At the ωB97M-V//ωB97X-D3(BJ) level, gaseous NF2Br (name: bromodifluoroamine) (remark: not checked against measurements) shows an adiabatic ionization energy of 10.79 eV, a vertical electron affinity (VEA) of 0.51 eV and an AEA to a weakly bound anionic complex of fragments of 2.46 eV. According to ωB97M-V//ωB97X-D3(BJ), gaseous SnCl(NHMe2) (name: chloro(dimethylamine)tin) (remark: not checked against measurements) has an adiabatic ionization energy of 5.98 eV. At the r2SCAN-D4//ωB97X-D3(BJ) level, gaseous EtCOOH (name: propionic acid) shows an adiabatic ionization energy of 9.92 eV. According to ωB97M-V//ωB97X-D3(BJ), gaseous Si(SiMe3)Cl2 (name: dichloro(trimethylsilyl)silicon) has an adiabatic ionization energy of 6.62 eV. At the ωB97M-V//ωB97X-D3(BJ) level, gaseous Mn(CO)3 (name: tricarbonylmanganese) shows an adiabatic ionization energy of 6.24 eV. At the ωB97M-V//ωB97X-D3(BJ) level, gaseous CuCl2 (name: copper dichloride) (remark: not checked against measurements) shows an IP_ad (cation rearranges during geometry optimization) of 10.45 eV. At the r2SCAN-D4//ωB97X-D3(BJ) level, gaseous SiMe2Br2 (name: dibromodimethylsilane) (remark: not checked against measurements) shows an adiabatic ionization energy of 9.53 eV, an adiabatic electron affinity (EA_a) of 0.45 eV and a vertical detachment energy (VDE) of the anion of 2.29 eV. According to r2SCAN-D4//ωB97X-D3(BJ), gaseous CrO2 (name: chromium dioxide) (remark: the double hybrid and the other functionals disagree) has an adiabatic ionization energy of 9.50 eV. According to r2SCAN-D4//ωB97X-D3(BJ), gaseous MeCpH (name: 1-methylcyclopentadiene) has an adiabatic ionization energy of 7.66 eV. At the ωB97M-V//ωB97X-D3(BJ) level, gaseous WCl5(OH2) (name: aquapentachlorotungsten) (remark: not checked against measurements; a structure keeps a stray imaginary mode) shows an adiabatic ionization energy of 8.42 eV. According to CCSD(T)//ωB97X-D3(BJ), gaseous GaBr (name: gallium monobromide) (remark: not checked against measurements) has an adiabatic ionization energy of 9.63 eV, a vertical electron affinity (VEA) of 0.19 eV, an adiabatic electron affinity (EA_a) of 0.31 eV and a vertical detachment energy (VDE) of the anion of 0.43 eV. According to ωB97M-V//ωB97X-D3(BJ), gaseous In(CH2SiMe3)Cl (name: chloro(trimethylsilylmethyl)indium) (remark: not checked against measurements) has an adiabatic ionization energy of 6.60 eV. At the r2SCAN-D4//ωB97X-D3(BJ) level, gaseous BH2(NEt2) (name: (diethylamino)borane) (remark: not checked against measurements) shows an adiabatic ionization energy of 8.62 eV. According to B2GP-PLYP-D3(BJ)//ωB97X-D3(BJ), gaseous GeBr2 (name: dibromogermylene) (remark: not checked against measurements) has an adiabatic ionization energy of 9.58 eV, a vertical electron affinity (VEA) of 1.33 eV, an adiabatic electron affinity (EA_a) of 1.60 eV and a vertical detachment energy (VDE) of the anion of 1.76 eV. According to r2SCAN-D4//ωB97X-D3(BJ), gaseous 4-CF3C6H4NH2 (name: 4-(trifluoromethyl)aniline) has an adiabatic ionization energy of 7.90 eV. At the B2GP-PLYP-D3(BJ)//ωB97X-D3(BJ) level, gaseous CoH2 (name: cobalt dihydride) (remark: not checked against measurements) shows an IP_ad (cation rearranges during geometry optimization) of 7.08 eV, a vertical electron affinity (VEA) of 1.55 eV, an adiabatic electron affinity (EA_a) of 1.57 eV and a vertical detachment energy (VDE) of the anion of 1.57 eV. According to ωB97M-V//ωB97X-D3(BJ), gaseous BMeCl (name: chloro(methyl)boron) has an adiabatic ionization energy of 6.53 eV. At the ωB97M-V//ωB97X-D3(BJ) level, gaseous InCl(dmp) (name: chloro(3-dimethylaminopropyl)indium) (remark: not checked against measurements) shows an adiabatic ionization energy of 5.84 eV. According to ωB97M-V//ωB97X-D3(BJ), gaseous CF2CBr (remark: not checked against measurements; a ground state's spin is unsure) has an adiabatic ionization energy of 9.14 eV. According to CCSD(T)//ωB97X-D3(BJ), gaseous V(SH)3 (name: tris(sulfanyl)vanadium) (remark: not checked against measurements; a large triples correction; spin-contaminated) has an adiabatic ionization energy of 8.01 eV. At the PBE0-D3(BJ)//ωB97X-D3(BJ) level, gaseous GaHMeCl (name: chlorohydrido(methyl)gallium) (remark: not checked against measurements) shows an adiabatic ionization energy of 9.68 eV, an adiabatic electron affinity (EA_a) of 0.57 eV and a vertical detachment energy (VDE) of the anion of 1.57 eV. At the ωB97M-V//ωB97X-D3(BJ) level, gaseous TiF3(NMe3) (name: trifluoro(trimethylamine)titanium) (remark: not checked against measurements) shows an adiabatic ionization energy of 6.82 eV. According to B2GP-PLYP-D3(BJ)//ωB97X-D3(BJ), gaseous AsHCl2 (name: dichloroarsine) (remark: not checked against measurements) has an adiabatic ionization energy of 9.98 eV, an adiabatic electron affinity (EA_a) of 1.72 eV and a vertical detachment energy (VDE) of the anion of 3.74 eV. According to PBE0-D3(BJ)//ωB97X-D3(BJ), gaseous TiBr (name: titanium monobromide) (remark: not checked against measurements) has an adiabatic ionization energy of 7.03 eV, a vertical electron affinity (VEA) of 0.99 eV, an adiabatic electron affinity (EA_a) of 1.03 eV and a vertical detachment energy (VDE) of the anion of 1.10 eV. According to PBE0-D3(BJ)//ωB97X-D3(BJ), gaseous TiCl3(OiPr) (name: trichloro(isopropoxo)titanium) (remark: not checked against measurements; the ion is at best metastable) has an adiabatic ionization energy of 10.01 eV. According to B2GP-PLYP-D3(BJ)//ωB97X-D3(BJ), gaseous RuH2(PF3)4 (name: dihydridotetrakis(trifluorophosphine)ruthenium) (remark: not checked against measurements) has an adiabatic ionization energy of 9.21 eV, an adiabatic electron affinity (EA_a) of 0.72 eV and a vertical detachment energy (VDE) of the anion of 3.64 eV. According to B2GP-PLYP-D3(BJ)//ωB97X-D3(BJ), gaseous C3F3 (name: trifluoropropargyl radical) has an adiabatic ionization energy of 7.97 eV and an adiabatic electron affinity (EA_a) of 2.09 eV. According to PBE0-D3(BJ)//ωB97X-D3(BJ), gaseous WI3 (name: tungsten triiodide) (remark: not checked against measurements; a ground state's spin is unsure) has an adiabatic ionization energy of 7.62 eV. According to r2SCAN-D4//ωB97X-D3(BJ), gaseous BHI2 (name: diiodoborane) (remark: not checked against measurements) has an IP_ad (cation rearranges during geometry optimization) of 9.26 eV, a vertical electron affinity (VEA) of 0.81 eV, an adiabatic electron affinity (EA_a) of 1.16 eV and a vertical detachment energy (VDE) of the anion of 1.83 eV. According to ωB97M-V//ωB97X-D3(BJ), gaseous TaCl4(OtBu) (name: (tert-butoxo)tetrachlorotantalum) (remark: not checked against measurements) has an adiabatic ionization energy of 9.58 eV, a vertical electron affinity (VEA) of 1.86 eV, an adiabatic electron affinity (EA_a) of 2.17 eV and a vertical detachment energy (VDE) of the anion of 2.51 eV. According to r2SCAN-D4//ωB97X-D3(BJ), gaseous Htfac (name: trifluoroacetylacetone (enol)) (remark: not checked against measurements) has an IP_ad (cation rearranges during geometry optimization) of 9.23 eV, a vertical electron affinity (VEA) of 0.33 eV and a vertical detachment energy (VDE) of the anion of 1.23 eV. According to B2GP-PLYP-D3(BJ)//ωB97X-D3(BJ), gaseous CClI2 (name: chlorodiiodomethyl radical) has an adiabatic ionization energy of 7.53 eV.